{"formula": "Mg2CdZnTe2Se2", "sg": "No. 25", "xc": "r²SCAN", "lowest zone-center optical phonon frequency (negative if imaginary) [cm-1]": 41.60, "mean electronic dielectric constant ε∞": 5.757, "direction-averaged n(0)": 2.399}
{"formula": "Hf3TiRh2", "sg": "No. 123", "xc": "r²SCAN", "heat of formation [eV/atom]": -0.6}
{"formula": "TiRuAl2", "sg": "No. 216", "xc": "HSE06", "theoretical VBM–CBM gap [eV]": 0.9}
{"formula": "Y2SSe2", "sg": "No. 71", "case": "(100) biaxial strain, ε = +1.5%", "xc": "DD-r2SCANH", "theoretical direct gap Eg,dir [eV]": 2.741}
{"formula": "In2BAl2Sb5", "sg": "No. 44", "xc": "r²SCAN", "theoretical direct gap Eg,dir [eV]": 0.211}
{"formula": "TaAl2", "sg": "P4/mmm", "xc": "r²SCAN", "density [g/cm³]": 6.158, "average distance from each atom to its closest neighbor [angstrom]": 2.764, "unit-cell parameter a [angstrom]": 4.785, "unit cell dimension c [angstrom]": 2.766, "Al-site bond length averaged over the 15 nearest neighbours [angstrom]": 3.465}
{"formula": "Pb3HgSe3Te", "sg": "No. 160", "xc": "SCAN+rVV10", "remark": "doubtful: it includes the strain energy of another functional's geometry", "heat of formation [eV/atom]": -0.4}
{"formula": "Zn2SeCl2", "sg": "P-3m1", "xc": "PBEsol+D3", "VRH shear modulus G [GPa]": 21.57, "E_Hill [GPa]": 54.84, "elastic stiffness coefficient c11 [GPa]": 109.9, "elastic stiffness coefficient c12 [GPa]": 38.23, "elastic stiffness coefficient c13 [GPa]": 16.41}